Calculated properties

PET-OMat-S (machine-learned potential) gives Ti$_{5}$Cu in Cmmm, no. 65 an arithmetic mean of the Voigt and Reuss shear moduli of 22.46 GPa, a Hill-averaged Young's modulus of 62.82 GPa, a Poisson's ratio (Hill) of 0.399, a polycrystalline longitudinal sound velocity of 5.078 km s⁻¹, a v$_{t}$ (polycrystal) of 2.086 km s⁻¹ and a Debye temperature derived from elastic moduli of 277.6 K. TASK predicts that cubic NiO (remark: not the ground state) has a net spin moment of 1.00 Bohr magnetons per atom. r2SCAN predicts that TiNb in Imma, no. 74 (remark: doubtful) has an electrical resistivity at 300 K of 68.7 μΩ-cm. In experiments on Nb0.5Ti0.5 (alloy, Im-3m), the resistivity is 70 μΩ cm (polycrystal, 300 K, annealed 1000 C, water quenched). PBEsol predicts that ordered Sn$_{0.4}$Si$_{0.6}$ in C2/m, no. 12 has a formation energy of 0.10 eV atom⁻¹. WC predicts that SrRbH2F in #123 has a C13 of 12.02 GPa, a C33 of 108.3 GPa, a C44 of 13.26 GPa, a Poisson's ratio (Hill) of 0.249, a polycrystalline longitudinal sound velocity of 4.057 km s⁻¹ and a v$_{t}$ (polycrystal) of 2.346 km s⁻¹. PBEsol predicts that Ni$_{4}$AlGe$_{3}$ in Im$\bar{3}$m, no. 229 has a polycrystalline longitudinal sound velocity of 4.971 km s⁻¹, a v$_{t}$ (polycrystal) of 1.978 km s⁻¹ and a Debye temperature derived from elastic moduli of 289.7 K. PET-OMAD-S (machine-learned potential) predicts that InGaBAlAs$_{4}$ in Pm, no. 6 has a mean atomic volume of 21.6 Å³ per atom. HSE06 predicts that Sr$_{2}$IrH$_{5}$ in I4mm, no. 107 (ε_[001] = +2.4%, uniaxial) has a wavenumber of the lowest-lying optical phonon at the Brillouin zone centre (negative if imaginary) of 110.1 cm⁻¹. EAM (force field) predicts that Mg4CuAg3Al4 in P2/m has an incompressibility of 81 GPa. PBEsol predicts that Pd$_{2}$AgGa$_{2}$ in P$\bar{3}$m1, no. 164 has a formation energy of -0.36 eV atom⁻¹. r2SCAN gives Cr$_{5}$Pb in Cmmm, no. 65 (remark: doubtful: it relaxed to a cell whose proportions differ from the given one's by over 8%) a DOS within ~0.2 eV of E$_{F}$ of 0.542 states/eV per atom, a near-E$_{F}$ spin polarization of -4.00 %, an arithmetic mean of the Voigt and Reuss shear moduli of 48.65 GPa, a Hill-averaged Young's modulus of 120.2 GPa, a largest local spin magnetic moment μ$_{spin}$ of 3.458 Bohr magnetons and a Poisson's ratio (Hill) of 0.236. GW (G0W0@r2SCAN) predicts that ScAl$_{5}$N$_{6}$ in P$\bar{4}$m2, no. 115 has a calculated bandgap energy of 4.14 eV.